First-principles data

Within RPBE-D3//r2SCAN+rVV10, aniline adsorbed on fluorinated monoclinic HfO2(001), with 7.6 bridging F per nm² (molecular adsorption, coverage 0.95 nm⁻²) (remark: not checked against measurements; one of several forms of this termination; the surface is metastable, as it has a lower form) is found to have an adsorbate binding energy E_b (more negative = stronger binding) of -1.38 eV.
An O atom (neighbours Zn at 2.07 Å (which has 4 O), In at 2.13 Å (5 O), In at 2.14 Å (5 O), In at 2.14 Å (5 O); 2.26 Å from the defect) at an O vacancy (charge +2; the missing O was bonded to 4 In; nearest metals In at 2.3 Å, In at 2.3 Å, In at 2.3 Å, In at 2.5 Å and In at 3.3 Å) in amorphous In-Zn oxide (In:Zn = 1:1) was studied in r2SCAN ΔSCF (remark: not checked against measurements; a learned potential made the glass; the structure isn't a minimum in HSE06; includes a lasting rearrangement of the glass; without the cell's charged background, about 0.2 eV higher per unit of positive charge), where its oxygen 1s core-level binding energy minus its mean value in the film without defects equals 0.52 eV.
the gas-phase reaction ReBr4 → ReBr3 + Br was studied in a collision-limit estimate on r2SCAN-D4//PBE0-D3(BJ) (remark: not checked against measurements; a ground state's spin is unsure), where its log10 of an upper bound on the high-pressure rate constant in s⁻¹ at 200 °C equals -13.3, its log10 of an upper bound on the high-pressure rate constant in s⁻¹ at 300 °C equals -8.0 and its log10 of an upper bound on the high-pressure rate constant in s⁻¹ at 400 °C equals -4.3.
Within transition-state theory on r2SCAN+rVV10, the reaction Cl* + H* → HCl(g) (recombinative desorption) at neighbouring atoms of two dimers in one row (Si-Cl and Si-H) on Si(001)-2×1, otherwise covered with H, at +3.0% in-plane strain (2.51 nm² surface cell) (remark: this method missed its lab check on barriers; the products lie above the transition state) is found to have a log10 of the rate constant in s⁻¹ at 400 °C of -8.0, a log10 of the rate constant in s⁻¹ at 600 °C of -2.9, a log10 of the rate constant in s⁻¹ at 800 °C of 0.2 and a log10 of the rate constant in s⁻¹ at 1000 °C of 2.4.
Within r2SCAN, B on Al's site next to O on N's site in wurtzite AlN [P63mc] (charge +1, Cs symmetry, local vibrational mode: the highest of 2) is found to have a harm. freq. of 956 cm-1 and a mode wavenumber in the harmonic approximation (defect B as B-10 rather than B-11) of 984 cm-1.
the gas-phase dissociative electron attachment e⁻ + GaF2I → GaF2 + I⁻ was studied in B2GP-PLYP-D3(BJ)//ωB97X-D3(BJ) (remark: not checked against measurements), where its thermochemical reaction threshold ΔE(0 K) equals 0.05 eV.
a single F atom inserted into amorphous TaN (in one cell, at the most stable site, with nearby atoms Ta 2.16, Ta 2.16, N 2.50 Å away, without zero-point energy) was studied in r2SCAN (remark: not checked against measurements; a learned potential made the glass), where its solution energy per atom at the most stable site relative to F2 gas equals -4.34 eV.
An aluminum antisite on the nickel site in Al3Ni5 [Cmmm] (2mm site, 4 equivalent positions per conventional cell, b axis longer than a) was studied in PBEsol + dilute-defect thermodynamics (remark: not checked against measurements), where its E_f^eff (300 °C, stoichiometric) equals 1.51 eV, its E_f^eff (300 °C, 0.2 at.% excess Al) equals 1.07 eV and its E_f^eff (300 °C, 0.2 at.% excess Ni) equals 1.95 eV.
Within optB88-vdW//r2SCAN+rVV10, the reaction [C2H3O2]* + RuCpEt(CO)2 → [C2H3O2]Ru(C5H5)Et(CO)* + CO (RuCpEt(CO)2 = dicarbonyl(cyclopentadienyl)(ethyl)ruthenium) at a full inhibitor layer of acetic acid (bound by AcOH + OH* → C2H3O2* + H2O; 0.7 per nm²) on methyl-functionalized amorphous SiO2 (model of SiOCH) with 2.8 Si-CH3/nm² and 1.4 OH/nm² (1.45 nm² supercell) (remark: not checked against measurements; one patch of a glass that a learned potential made; the slab may have a lower form) is found to have a ΔE, separated reactants → adsorbed products of 1.08 eV and a ΔE_rxn (separated reactants → separated products) of 1.38 eV.
the O-elimination step cyclo[C(O)CCHCH2CCHCHCH2]* → cyclo[CCCH2CHCHCCH2CH]* + O* on an Rh(211) slab was studied in optB88-vdW//rev-vdW-DF2 (remark: not checked against measurements), where its ΔE_rxn (species adsorbed separately) equals -0.03 eV.
polar orthorhombic (Pca21) ZrO2 with Ce on 6.25% of the cation sites ((001) film at +3% biaxial strain, one quasi-random Zr30Ce2O64 cell) was studied in r2SCAN+rVV10, where its average transverse effective charge Z*_T of Ce equals 5.51 e, its average transverse effective charge Z*_T of Zr equals 5.40 e and its average transverse effective charge Z*_T of O equals -2.70 e.
Within HSE06 on r2SCAN+rVV10 geometries, 4L-MoS2 in the AbA-BcB-CbC-BcB configuration (bottom-up stacking notation, uppercase anions) (remark: not checked against measurements) is found to have a calculated band-gap energy of 1.5 eV.
aqueous [CrO2F2(OH)]⁻ (trigonal bipyramidal, singlet) was studied in ωB97M-V/SMD//B3LYP-D4 with no outer waters, where its E(HOMO) equals -11.210 eV, its LUMO eigenvalue (state may have diffuse character) equals -1.678 eV, its solvation energy from a continuum solvent model equals -234.4 kJ mol⁻¹ and its dipole moment in the center-of-mass frame equals 1.41 D.
Within r2SCAN, an N dangling bond (backed by three Ga) with added H near the interface of Al2O3 on GaN(0001) (1.3 Å deep in GaN, interface 2, N-face (000-1) GaN/Al2O3) (remark: one site in one model; shallow levels aren't counted; a lower structure may be missing) is found to have a q (E_VBM ≤ E_F ≤ E_CBM, GaN) of 0.00 e.
polar orthorhombic (Pca2_1) ZrO2, Y on 6.25% of cation sites, compensating O vacancies on 1.56% of O sites, uncompensated O vacancies on 3.12% of O sites (stress-free, one Zr30Y2O61 SQS, monodomain, 1 = long axis, 3 = polarization direction with fluorite as the nonpolar reference) was studied in LDA (remark: not checked against measurements), where its piezoelectric strain coefficient d33 equals -4.8 pm/V, its piezoelectric strain coefficient d31 equals 1.3 pm/V, its piezoelectric strain coefficient d32 equals -2.9 pm/V, its piezoelectric strain coefficient d15 equals -0.5 pm/V, its piezoelectric strain coefficient d24 equals 9.7 pm/V and its d33,f of a substrate-clamped film along the c axis equals -5.43 pm/V.
Within r2SCAN+rVV10, polar orthorhombic HfO2 (space group 29) with cation-site Lu at 6.25% and compensating O vacancies on 1.56% of the O sublattice (unstressed, disorder represented by a single Hf30Lu2O63 quasirandom cell) is found to have an effective coordination number of lutetium of 6.3, an average bond length of Lu of 2.214 Å, an effective coordination number of hafnium of 6.7, an average bond length of Hf of 2.129 Å, an effective coordination number of oxygen of 3.4 and an average bond length of O of 2.132 Å.